{"formula": "bixbyite In2O3", "sg": "Ia-3", "case": "Au on In's site, charge 0, on the In site with 6 O at 2.13 to 2.23 Å, atom: In with 6 O at 2.05 to 2.25 Å, 3.9 Å from the defect", "xc": "r2SCAN meta-GGA", "ground-state partial charge on indium from Bader analysis [e]": 1.93, "change in In Bader charge relative to the perfect crystal [e]": 0.00}